DFT results

compound & space group & system & functional & result \\
\hline
Pt3Fe & No. 123 & - & DFT-PBE & lattice parameter a 3.921 Å; c 3.878 Å \\
TaAsP (1 0 0) surface & No. 12 & 12.1 Å film & DFT-PBE & E_vac − E_F 4.65 eV \\